Computed values

formula; symmetry; system; theory; remark; result
NaRuO2; C2/m; -; r²SCAN; -; "calculated density 6.02 g/cm³; energy above the lowest-energy combination of other phases 62 meV/atom; E_coh per atom 4.57 eV/atom; Fermi-level density of states 0.11 per eV per atom"
wurtzite-kesterite Ag2ZnSiS4; -; -; r²SCAN; -; lattice thermal conductivity along [001] at 300 K obtained by solving the BTE with r2SCAN force constants 0.61 W/m-K
tetragonal Li8SrAl4; I4/mmm, no. 139; -; r²SCAN; -; K0 30 GPa
tetragonal Ho2Be2GeO7; P-42_1m, no. 113; -; BSE on r2SCAN; -; "X-ray linear dichroism (XLD) at the oxygen K edge 0.65 Mb; Bethe-Salpeter exciton binding energy Eb of the first O 1s absorption peak 1.8 eV"
rock-salt MgSe; -; -; AMSET without the carriers' screening of phonons (r2SCAN's bands fitted to HSE06's, with spin-orbit coupling); -; "ratio of POP to total scattering rate for holes in the pristine crystal at T = 600 K 94 %; thermoelectric power factor (PF) anisotropy ratio, best/worst axis, with hole doping optimized for the best axis (AMSET, T = 600 K) 1.0; doping-optimised p-type AMSET power factor along the most favourable axis at 600 K 9.0 μW/(cm K²); AMSET-predicted p-type electrical conductivity at a carrier density of 10¹⁹ cm⁻³ and T = 600 K 8 S/cm; AMSET carrier mobility at a p-type doping level of 10¹⁹ cm⁻³ and T = 600 K 5 cm² V⁻¹ s⁻¹"
monoclinic SrCrO4; P2_1/c, no. 14; -; r2SCANh; -; net spin moment 0.00 μB/atom
orthorhombic Ta2AsS10; P2_12_12, no. 18; -; HSE06; or more; HSE06 hole effective mass along the heaviest direction 50 m_0
orthorhombic ordered Mg0.5Hg0.5Se; Pmn2_1, no. 31; -; r²SCAN; -; "rigidity modulus 15 GPa; Young's modulus of elasticity 42 GPa"
triclinic InV3O8; P1, no. 1; -; HSE06; without scattering by spins; "BTE-calculated a-axis lattice thermal conductivity κL at T = 300 K at the HSE06 level 3.95 W/m-K; κL along b at 300 K (BTE, HSE06) 3.92 W/m-K; lattice thermal conductivity along the c axis at 300 K (BTE, HSE06) 2.74 W/m-K; mean phonon thermal conductivity κph at 300 K for isotopically pure material (Boltzmann transport, HSE06) 3.60 W/m-K; κph at 300 K along the most thermally conductive direction, from the BTE at the HSE06 level 4.30 W/m-K"
orthorhombic SrAg2GeS4; I222, no. 23; -; HSE06; -; minimum direct CB1–CB2 splitting near the CBM (HSE06, up to 5 eV) 1.54 eV
Ag2CdSiTe2Se2; C2; -; r²SCAN; -; mean atomic volume 28.4 A^3/atom
PdV2O6; C2/c; -; HSE06; -; "BTE-calculated a-axis lattice thermal conductivity κL at T = 300 K at the HSE06 level 5.47 W/m-K; κL along b at 300 K (BTE, HSE06) 3.94 W/m-K; lattice thermal conductivity along the c axis at 300 K (BTE, HSE06) 5.41 W/m-K; HSE06 BTE mean free path Λ50 at 50% thermal conductivity accumulation at 300 K 11.5 nm; mean phonon thermal conductivity κph at 300 K for isotopically pure material (Boltzmann transport, HSE06) 4.91 W/m-K; fraction of the scattering of heat-carrying phonons arising from four-phonon (4ph) processes in an HSE06 Boltzmann transport calculation at 300 K 21.3 %"
(10-11)-oriented HP-Bi2O3 surface; -; -; r²SCAN; -; surface energy 0.42 J m⁻²
brownmillerite-type Ca2Al2O5; -; -; Boltzmann equation in the hybrid HSE06; -; "wave-like tunneling fraction of κL at 300 K from the Boltzmann transport equation with HSE06 18.34 %; anisotropy factor κ_lat(max)/κ_lat(min) at T = 300 K from the BTE with the HSE06 hybrid functional 1.32; phonon thermal conductivity κph in the direction where it is lowest, from the Boltzmann equation with HSE06 at 300 K 4.26 W/m-K; average phonon linewidth-to-frequency ratio at 300 K from the Boltzmann transport equation with HSE06 3.65 %; orientation-averaged phonon thermal conductivity at 300 K calculated with the HSE06 hybrid functional 4.92 W/m-K"
GaSiO3; P-31m; -; HSE06; -; "calculated minimum vertical gap between the valence and conduction bands 5.22 eV; calculated density 4.21 g/cm³; energy above the lowest-energy combination of other phases 255 meV/atom"
rhombohedral La3O3Se; R-3, no. 148; -; r²SCAN; -; mean atomic volume 21.9 A^3/atom
cubic MgTiF6; Fm-3m, no. 225; -; PBE0; -; heat of formation -3.68 eV/atom
rhombohedral CaSn4Te5; R-3m, no. 166; -; an independent-particle absorption spectrum (r2SCAN+rVV10, shifted to HSE06's gap); -; "calculated offset of the absorption edge above Eg 0.20 eV; 589 nm birefringence 1.254; 589 nm refractive index 6.12"
orthorhombic PaTaO5; Pbcm, no. 57; -; HSE06; -; calculated band gap 4.16 eV
monoclinic BaLaF5; C2/c, no. 15; -; DD-RSH-CAM with spin-orbit coupling; -; calculated smallest vertical gap relative to the band gap Eg, both from DD-RSH-CAM 0.04 eV
BaLa2O4; Pnma; -; r2SCAN+rVV10; -; calculated minimum vertical gap between the valence and conduction bands 3.62 eV
orthorhombic CaBi2Se4; Pnma, no. 62; -; r²SCAN; -; "calculated density 6.41 g/cm³; energy above the lowest-energy combination of other phases 53 meV/atom; E_coh per atom 3.31 eV/atom"
BaBiO2(NO3); Cm; -; r2SCANh; without LO-TO splitting; maximum zone-center phonon frequency (no LO-TO splitting) 1460 cm^-1
orthorhombic NbI2Br2; Immm, no. 71; scheme: MBD-FI, parts: chains; HSE06+MBD-FI (on r2SCAN+D3's structures); -; interchain binding energy (HSE06+MBD-FI) 136 meV/Å